DFT results

Within GGA-PBEsol, tetragonal Ag5SbO4Te (P4/nmm) (remark: doubtful: two programs disagree under PBEsol) is found to have a heat of formation of -0.45 eV per atom. Within GLLB-SC, monoclinic C6N4 (ethenetetracarbonitrile) (P21/c) is found to have an effective mass of electrons of 1.49 mₑ.